{"formula": "Sr2TiSnO6", "sg": "Fm-3m", "xc": "HSE03", "theoretical energy band gap [eV]": 4.77}
{"formula": "zinc-blende AlAs", "xc": "GGA-PBEsol", "polycrystalline longitudinal sound velocity [km s⁻¹]": 5.814, "S-wave velocity of the polycrystalline material [km s⁻¹]": 3.266, "elastic-constant Debye temperature T_D [K]": 380.9, "experimental value": "longitudinal speed of sound = 5.7 km/s (approximate, derived from GaAs/AlAs superlattice line frequencies with elastic model, along growth axis, Raman folded acoustic phonons), Debye temperature = 417 K (cubic, 300 K)"}
{"formula": "TiN", "sg": "P63/mmc", "case": "neutral N vacancy, 36-atom cell, N-rich", "xc": "GGA-PBEsol", "E_form [eV]": 2.79}
{"formula": "CsCl-type LiPb", "case": "(110) surface, 7.6-Å-thick slab", "xc": "GGA-PBE", "mean nearest-neighbour (NN) spacing [Å]": 3.058, "separation of the film's two opposite outermost atomic planes [Å]": 5.170, "minimum distance between any two atoms [Å]": 3.029}
{"formula": "vacancy-ordered double perovskite K2PtBr6", "case": "(111) surface, 6.1-Å-thick slab", "xc": "HSE06@PBE", "CBM depth below vacuum [eV]": 4.53}
{"formula": "NiClI", "sg": "R3m", "case": "isolated sheet, N = 3 layers", "xc": "r²SCAN+rVV10", "highest spin moment of any atom [Bohr magnetons]": 1.454}
{"formula": "Na2SeO4", "sg": "Fddd", "case": "(010) surface, 10.4 Å film", "xc": "vdW-DF-cx", "VBM depth below vacuum [eV]": 6.96}
{"formula": "alpha-MgH2", "sg": "P42/mnm", "case": "(001) surface, 6.0-Å-thick slab", "xc": "r²SCAN", "remark": "doubtful: it includes the strain energy of another functional's geometry", "specific surface energy [J m-2]": 0.75}
{"formula": "CdS", "sg": "P63/mmc", "case": "(11-20) surface, 3.8-Å-thick slab", "xc": "vdW-DF-cx", "remark": "doubtful: it includes the strain energy of another functional's geometry", "specific surface energy [J m-2]": 0.38}
{"formula": "Hf2ZrGeO8", "sg": "P2/m", "case": "neutral Li at an interstitial site (Li_i), supercell of 24 atoms", "xc": "DFT-LDA", "theoretical widest DOS gap near the Fermi level E_F [eV]": 2.277, "theoretical HOMO-LUMO gap [eV]": 0.000}
{"formula": "MgLiBi", "sg": "F-43m", "case": "(110) surface, 11.4-Å-thick slab", "xc": "GGA-PBEsol", "remark": "doubtful", "DOS within ~0.2 eV of E_F [states/eV per atom]": 0.119}
{"formula": "SnSi2O6", "sg": "C2", "xc": "rigid-ion Morse (force field)", "average volume per atom [Å³/atom]": 14.8}